Simulation summary

[DFT (r2SCAN)] cubic Mg-Ta-W compound MgTa7W8 (P-43m), no spin: ρ_calc = 17.05 g/cm^3, atomization energy per atom = 7.53 eV per atom, DOS at EF = 0.567 per eV per atom
[r2SCAN+rVV10] orthorhombic Y-Cu-Ag compound Y6Cu2Ag (Immm), neutral Cu monovacancy: net magnetic moment of the vacancy supercell relative to the pristine supercell = 0.12 μB